Simulation summary

Ta2CrC3 in P-3m1
functional: r²SCAN+rVV10
density of states within about 0.4 eV of the Fermi energy: 0.286 states/eV per atom
spin polarization near EF: 10.69 %
largest atomic spin magnetic moment: 2.319 μB

SrRh2Zn2 in I4/mmm
functional: GGA-PBEsol
lowest zone-centre optic mode frequency (negative when imaginary): 59.18 cm⁻¹